Formula  Space group  System  Method  Magnetic moment per atom [μB per atom]
MoCu3Co2 intermetallic  P-6m2  at the lattice parameters of MoRu3Co2  DFT (r2SCAN)  0.63